Formula & Space group & System & observed & Functional & Remark & Bulk resistivity at room temperature [uOhm cm] \\
\hline
Nb$_3$C & Cmcm, #63 & - & - & DFT (PBEsol) & - & 25.9 \\
Mo$_2$Nb & P4/nmm, #129 & - & - & r2SCAN meta-GGA & - & 5.9 \\
RhTa$_2$ & I4/mcm, #140 & same cell size and shape as Ta$_2$Co & - & r2SCAN meta-GGA & - & 39.3 \\
IrRu$_3$ & P6$_3$/mmc, #194 & - & - & r2SCAN meta-GGA & - & 7.4 \\
CaAl2Si2 & P63/mmc & - & - & DFT (PBEsol) & - & 24.2 \\
Al$_3$Cu$_3$Pt$_2$ & P$\bar{6}$2m, #189 & same cell size and shape as Ni$_2$Cu$_3$Al$_3$ & - & DFT (PBEsol) & - & 9.7 \\
AgNbHf & P4/nmm, #129 & - & - & DFT (PBEsol) & - & 23.3 \\
CaBa & Pmmn, #59 & same cell size and shape as BaSr & - & r2SCAN meta-GGA & doubtful & 73.9 \\
PtNiCuAl3 & P3m1 & +1.2% uniaxial strain along [1-100] & - & r2SCAN meta-GGA & - & 9.5 \\
Nb$_2$TaN$_3$ & P6$_3$/mmc, #194 & - & - & DFT (PBEsol) & - & 17.7 \\
AlZr3 & P63/mmc & - & AlZr3 (Pm-3m): resistivity = 93 μΩ cm (293 K) & r2SCAN meta-GGA & - & 55.5 \\
AlZrC$_2$ & P4/mmm, #123 & - & - & r2SCAN meta-GGA & - & 29.0 \\
Sc4N3 & Pm-3m & - & - & r2SCAN meta-GGA & - & 44.6 \\
In$_4$CuPd & P4/mmm, #123 & - & - & r2SCAN meta-GGA & - & 6.5 \\
Ti$_2$Nb$_2$TaN$_5$ & P3m1, #156 & same cell size and shape as TaNb$_2$V$_2$N$_5$ & - & r2SCAN meta-GGA & - & 48.9 \\
W$_2$VCN$_2$ & Amm2, #38 & same cell size and shape as NbW$_2$CN$_2$ & - & DFT (PBEsol) & - & 25.6 \\
SnIn$_3$Ca$_2$ & Cm, #8 & - & - & r2SCAN meta-GGA & - & 51.5 \\
SnZrTiC & P6$_3$mc, #186 & - & - & DFT (PBEsol) & - & 15.9 \\
MgTaPd6 & P4/mmm & - & - & r2SCAN meta-GGA & - & 13.9 \\
AuB3 & P-6m2 & on the lattice of IrB3 & - & r2SCAN meta-GGA & - & 9.2 \\
PdAu$_4$La & F$\bar{4}$3m, #216 & - & - & r2SCAN meta-GGA & - & 52.7 \\
Ga$_5$ZnSc & P4/mmm, #123 & same cell size and shape as YZnGa$_5$ & - & r2SCAN meta-GGA & - & 27.8 \\
Ga$_2$Au$_2$HfLa & P$\bar{6}$m2, #187 & - & - & DFT (PBEsol) & - & 44.1 \\
ZrMoZn4 & F-43m & - & - & r2SCAN meta-GGA & - & 44.5 \\